Within DFT-r2SCAN, Ba5MgTe5S (Cm) is found to have a ρ_calc of 4.809 g/cm3, an average distance from each atom to its closest neighbor of 3.148 angstrom, an a-axis length of 8.437 angstrom, a unit-cell parameter b of 14.37 angstrom, a cell parameter along the c axis of 8.435 angstrom and a conventional unit-cell parameter β of 111.1 deg.
Within DFT-HSE06, Lu3Cu3SeS5 (P31m) is found to have a ρ_calc of 6.477 g/cm3, an average distance from each atom to its closest neighbor of 2.411 angstrom, an a-axis length of 6.767 angstrom, a cell parameter along the c axis of 6.172 angstrom and an average Lu-site bond length (6 nearest neighbors) of 2.717 angstrom.